Calculated properties

[Boltzmann equation in the hybrid HSE06] rhombohedral BeAl10O16 [No. 160], temperature: 300, grain: 20: direction-averaged lattice thermal conductivity κ_lat at 300 K from the HSE06 phonon BTE = 11.93 W/(m K), LTC in the most thermally resistive direction at 300 K from the phonon Boltzmann equation at the HSE06 level = 9.96 W/(m K), ratio of maximum to minimum directional lattice thermal conductivity at 300 K from the Boltzmann transport equation with HSE06 = 1.30, avg. phonon linewidth/frequency (300 K, BTE, HSE06) = 1.04 %, ratio of coherences' conductivity κ_C to total lattice thermal conductivity at 300 K (Boltzmann equation, HSE06) = 8.05 %, HSE06 mean lattice thermal conductivity κ_lat at 300 K including boundary scattering in 20 nm grains = 5.4 W/(m K)
[DFT (r2SCAN)] ZrTa2C3 [Immm]: V/N = 12 Å3/atom
[at 0 K, r2SCAN] monoclinic TbInF4 [No. 8]: largest clamped electro-optic coefficient = 15.17 pm/V, largest clamped electro-optic figure of merit n³r/ε with ε along the field = 7.13 pm/V, maximum clamped electro-optic figure of merit n³r = 109.5 pm/V
[DFT (PBEsol)] Hf5OsGe3 [P63/mcm]: magnetization M = 0.0 μB/atom
[r2SCAN+rVV10 with independent particles and HSE06's gap, where absorption reaches 1 per μm] orthorhombic Al5Nb3O12 [No. 63] (remark: by direct transitions alone, 0.18 eV above the indirect gap): threshold energy hν for an absorption coefficient of 1 per micron = 2.16 eV
[optB86b-vdW] hexagonal TiBr2 (titanium(II) bromide) [No. 194]: V/N = 23 Å3/atom
[DFT (r2SCAN)] FeCo4Ga [C2/m]: mass density = 8.71 g cm⁻³, energy relative to the most stable decomposition products = 55 meV/atom, cohesive energy = 4.52 eV per atom, N(E_F) = 0.68 per eV per atom
[DFT (r2SCAN)] cubic TaVTc2 [No. 225]: calculated bandgap = 0.0 eV
[Boltzmann equation in PET-MAD, on a structure that the potential relaxed and DFT didn't] Ag3GeSi4P7 [R3m], temperature: 300: Tr(κ_L)/3 at 300 K (BTE, ML interatomic potential) = 2.71 W/(m K), κ_ph at 300 K along the most thermally conductive direction, from the BTE using a machine learning potential (MLP) = 2.89 W/(m K), smallest eigenvalue of κ_lat (ML potential, phonon BTE, T = 300 K) = 2.63 W/(m K), κ_L anisotropy (max/min) at 300 K from the phonon BTE with an ML potential = 1.10, direction-averaged LTC in the isotopically pure limit at 300 K (MLP-based phonon BTE) = 2.74 W/(m K), average fractional linewidth Γ/ω at T = 300 K from the phonon BTE with an ML potential = 1.82 %
[DFT (r2SCAN)] hexagonal Cs3Ag [No. 187]: magnetization M = 0.0 μB/atom
[DFT (r2SCAN)] rhombohedral CoGa (10-14) surface [No. 166]: surface energy σ = 1.6 J/m2
[DFT (r2SCAN)] InO [I4/mmm], temperature: 300: κ_L along c at 300 K (r2SCAN-BTE) = 20.31 W/(m K)
[r2SCAN+rVV10] rock-salt neodymium(II) oxide: V/N = 16 Å3/atom
[DFT (r2SCAN)] monoclinic Li3MgGeP3 (010) surface [No. 9]: ionization potential (IP) = 4.1 eV
[hybrid DFT (HSE06)] rhombohedral AcZnAsO [No. 166]: formation enthalpy = -1.9 eV per atom
[DFT (r2SCAN)] Sc2SiBSe [P-6m2], (11-24) surface: surface energy σ = 1.3 J/m2